compound & symmetry & system & theory & result \\
\hline
Zr$_{2}$Nb$_{3}$CN$_{4}$ & #71 & -3% biaxial strain in the (001) plane, other dimensions held & PBE & mean distance to the nearest neighbour 2.172 Å; shortest distance from Zr to its first shell of neighbours 2.173 Å; longest distance from Zr to its first shell of neighbours 2.233 Å \\
ScB$_{5}$P & #99 & on the lattice of SmB5P & PBE & mean distance to the nearest neighbour 1.806 Å; mean distance from the Sc site to its 24 nearest neighbours 3.285 Å \\
Hf3Se5S & - & sheet, +1.6% biaxial strain in its plane & PBE & mean distance to the nearest neighbour 2.639 Å; height between the outermost atoms 3.125 Å; shortest distance from S to its first shell of neighbours 2.563 Å; longest distance from S to its first shell of neighbours 2.563 Å \\
intermetallic Co$_{2}$Ni$_{5}$Al$_{7}$ & #10 & +2.4% biaxial strain in the (010) plane, other dimensions held & LDA & mean distance to the nearest neighbour 2.478 Å; shortest distance from Al to its first shell of neighbours 2.465 Å; longest distance from Al to its first shell of neighbours 2.951 Å \\
Mg$_{2}$STe & #156 & +2.4% biaxial strain in the (11-20) plane, other dimensions held & PBE & mean distance to the nearest neighbour 2.590 Å; shortest distance from Te to its first shell of neighbours 2.772 Å; longest distance from Te to its first shell of neighbours 2.875 Å \\
zinc-blende ZnSe & #216 & +2% biaxial strain in the (001) plane, other dimensions held & PBEsol & mean distance to the nearest neighbour 2.474 Å; shortest distance from Zn to its first shell of neighbours 2.474 Å; longest distance from Zn to its first shell of neighbours 2.474 Å \\
MoSeTe & - & sheet, +3% biaxial strain in its plane & PBEsol & mean distance to the nearest neighbour 2.607 Å; height between the outermost atoms 3.399 Å; shortest distance from Te to its first shell of neighbours 2.713 Å; longest distance from Te to its first shell of neighbours 2.713 Å \\
MoSSe & - & sheet, +1% biaxial strain in its plane & PBEsol & mean distance to the nearest neighbour 2.437 Å; height between the outermost atoms 3.480 Å; shortest distance from S to its first shell of neighbours 2.387 Å; longest distance from S to its first shell of neighbours 2.402 Å \\